First-principles data

crystal  space group  system  method  remark  result
Ga2TeSe  P-6m2  neutral Se vacancy, 32-atom cell, from the pure elements  SevenNet-l3i5 (machine-learned potential)  doubtful: it includes the strain energy of another functional's geometry  formation energy 2.3 eV
WMoSi4 (100) surface  #12  12.1 Å film  DFT (PBE)  -  density of states within about 0.2 eV of the Fermi level 0.443 states/eV per atom
Mn3Fe4 (0001) surface  #166  5.6 Å film  DFT (PBEsol)  doubtful  mean distance to the nearest neighbour 2.284 Å; distance between the film's outermost nuclei 4.601 Å; shortest distance between two atoms 2.272 Å
B20 MnSi  P213  (001) surface, 4.5 Å film  PET-OMat-S (machine-learned potential)  -  surface energy 2.0 J/m2